crystal  symmetry  case  functional  result
Zr5ScGeN2Te  Pmmn  -  PBEsol  volume 17.0 Å³ per atom
Al3TeS2  Cm  -  HSE06  calculated band gap 2.20 eV
CuGeAsTe  R3m  -  r2SCAN+rVV10  net moment 0.00 μB per atom
ZnTl2B2O5  C2/c  -  r2SCAN  net moment 0.00 μB per atom
Li2MgAl4Te8  C2  -  HSE06  calculated least direct gap 2.75 eV; calculated band gap with spin-orbit coupling 2.53 eV
LuBiMg2O6  R3  (0001) surface  r2SCAN  adsorption energy of H on an anion -1.21 eV
Li3AsSe4  I-42m  -  r2SCAN+rVV10  energy of formation -0.82 eV per atom
Ba2Sb7I  P2_13  (210) surface  r2SCAN  surface energy 0.23 J/m²
Mg2HgI6  P-1  -  HSE06  calculated least direct gap 3.70 eV; density 3.66 g/cm³; energy above competing phases 19 meV/atom
Al4Th  P6/mmm  -  r2SCAN  volume 23.4 Å³ per atom
AlInSeS  C2/c  -  r2SCAN  bulk modulus 18 GPa
Rb2MgZnF6  P4/mmm  -  r2SCAN  density 4.57 g/cm³; energy above competing phases 1 meV/atom; cohesive energy 4.17 eV/atom